Calculated properties

r2SCAN+rVV10 with HSE06 band edges gives a Ge-on-Si antisite defect in GeSiSe3 in C2/m (at the allowed chemical potentials that minimize its formation energy) a defect formation energy of the +1 charge state for EF at the valence band edge of 0.29 eV, a defect formation energy of the 0 charge state for EF at the valence band edge of -0.09 eV, a defect formation energy of the -1 charge state for EF at the valence band edge of 1.34 eV and a defect formation energy of the -2 charge state for EF at the valence band edge of 2.14 eV.
r2SCAN+rVV10 gives chalcopyrite MgSnAs2(101) (terminated by a half layer of As, with Mg, As and Sn beneath, from the bulk band edges) an IP of 4.75 eV.
r2SCAN with HSE06 band edges gives Ba on K's site in KSrCoH6 in F-43m (in equilibrium with the phases into which the crystal would decompose) a defect formation enthalpy with the Fermi energy at midgap of -1.17 eV.
r2SCAN+rVV10 gives orthorhombic antiperovskite Sr3SiO(010) (terminated by a half layer of Sr, with SrSi beneath, from the bulk band edges) an IP of 2.33 eV.